Simulation summary

low-density non-crystalline InGaZnO4 (mass density 4.75 g/cm³), Zn atom (bonded to 4 O and 1 H; to 5 O without the defect; 2.08 Å from the defect) at an O vacancy holding one H (charge -1; as H on metal; the missing O was bonded to 2 In, 1 Ga and 1 Zn; nearest metals Zn at 2.1 Å, Ga at 2.2 Å, In at 2.6 Å, Ga at 3.2 Å and In at 3.2 Å) / HSE06 on r2SCAN geometries (remark: such values missed their lab check; a learned potential made the glass; it may ionize in a larger cell; metals trap two of the electrons, and in HSE06 such forms are almost never as stable as charge +1; includes a lasting rearrangement of the glass) / ⁶⁷Zn quadrupolar coupling constant C_Q: 17.9 MHz